Simulation summary

Calculations on wurtzite HgS (space group P6₃mc) with CHGNet 0.3.0 (machine-learned potential) yield a lowest optical phonon at the zone centre (negative if imaginary) of 40.82 cm⁻¹. Calculations on NaNbS₂ (space group P6₃/mmc) (-0.75% isotropic strain within the (0001) plane) with DFT (PBE) yield a lowest optical phonon at the zone centre (negative if imaginary) of 51.95 cm⁻¹. With DFT (PBEsol), we obtain for HgZnSeTe (space group R3m) (in the CdZnSeTe lattice) a lowest optical phonon at the zone centre (negative if imaginary) of 28.67 cm⁻¹. With MACE-MPA-0 (machine-learned potential), we obtain for Mg2SSe (space group R3m) a lowest optical phonon at the zone centre (negative if imaginary) of 69.59 cm⁻¹. Calculations on a 2D slab of AgBiPCl (strained +1% along both in-plane axes) with DFT (PBEsol) yield a lowest optical phonon at the zone centre (negative if imaginary) of 36.14 cm⁻¹. Calculations on Zn₃GaN (space group Pm3̄m) with DFT (PBEsol) yield a lowest optical phonon at the zone centre (negative if imaginary) of -96.26 cm⁻¹. Calculations on SiGe₇ (space group P3m1) (-4.5% uniaxial strain parallel to [0001]) with GFN1-xTB (tight binding) yield a lowest optical phonon at the zone centre (negative if imaginary) of 40.38 cm⁻¹. Calculations on LaYNb₂O₈ (space group I4̄) with SevenNet-l3i5+D3(BJ) (machine-learned potential) yield a lowest optical phonon at the zone centre (negative if imaginary) of 89.90 cm⁻¹.